When a substitutional Ag impurity at the Au site in Au1 Y2 Zn1 [P4/mmm] (1 out of 8) is calculated with rev-vdW-DF2, the density of states N(E) averaged over approximately E_F ± 0.4 eV is 0.765 states/eV per atom.

We ran MACE-MPA-0 (machine-learned potential) on neutral interstitial Cu in ordered Ag3Ta0.5Nb0.5S4 [P-4m2] (32-atom simulation cell, with respect to the elemental phases) and found that its formation energy is 0.2 eV.

When a substitutional Mo impurity at the Te site (site 2 of 5) in Ga7 Te10 [R32] (1 out of 20) is calculated with DFT-PBEsol, the cell spin magnetic moment is 4 μ_B and the largest atomic spin magnetic moment is 2.742 μ_B.

We ran DFT-PBEsol on a (111) film of TiAl3 (about 9 Å thick) and found that its a-axis length is 5.589 angstrom, its mean NN distance is 2.718 angstrom and its thickness excluding van der Waals radii is 7.213 angstrom.

We ran DFT (LDA) on the (100) surface of BaZnAlSi2 [I-4m2] (4.4 Å film) and found that its density of states N(E) averaged over approximately E_F ± 0.2 eV is 0.714 states/eV per atom.

When a sheet of LiScI4 [C2/m] (4 layers) is calculated with sX-LDA, the calculated min. direct gap is 2.336 eV.

When a substitutional Mn impurity at the Ni site in Ca2 Ni1 Rh3 [R-3m] (1 out of 4) is calculated with DFT-PBEsol, the density of states N(E) averaged over approximately E_F ± 0.4 eV is 0.932 states/eV per atom, the spin polarization around the Fermi energy is 1.10 %, the cell spin magnetic moment is 2.869 μ_B and the largest atomic spin magnetic moment is 3.091 μ_B.

We ran revPBE0 on As substituting for S in Ba3SSe2 [C2/c] (1 in 6) (remark: doubtful) and found that its calculated largest energy gap near the Fermi level is 1.857 eV.

We ran DFT (r2SCAN) on the (100) perovskite InCrO3 surface (d_slab = 5.4 Å) (remark: not the ground state) and found that its electron affinity χ is 4.7 eV.

When Ag3 Rh1 Sc4 [P4/mmm] is calculated with hybrid DFT (HSE06), the mean atomic volume is 19 Å3/atom.

We ran SevenNet-0+D3(BJ) (machine-learned potential) on a neutral Ba monovacancy (7-fold site) in Ba4 Bi1 I5 [Immm] (30-atom simulation cell, with respect to the elemental phases) and found that its formation energy is 3.0 eV.

When a substitutional Se impurity at the S site (site 4 of 5) in ordered Ge2Sb2S2.5Te2.5 [P1] (1 out of 10) is calculated with r2SCAN+rVV10 (remark: doubtful: it includes the strain energy of another functional's geometry), the substitutional energy is 0.0 eV.

When the (010) Br2 Ca1 H2 O2 Pb1 surface [Cm] (d_slab = 5.8 Å) is calculated with DFT-PBEsol, the electron affinity χ is 3.2 eV.

When the (010) Bi1 In3 S6 surface [P2_1/m] (d_slab = 3.9 Å) is calculated with DFT (r2SCAN), the surface energy γ is 0.3 J/m².

When a substitutional Na impurity at the Zn site in rock-salt zinc oxide [Fm-3m] (1 out of 27) is calculated with DFT-PBEsol, the largest atomic spin magnetic moment is 0.036 μ_B.

When neutral interstitial H in ordered AlP0.5As0.5 [P1] (32-atom simulation cell, with respect to the elemental phases) is calculated with AM05 (remark: doubtful: it includes the strain energy of another functional's geometry), the formation energy is 2.1 eV.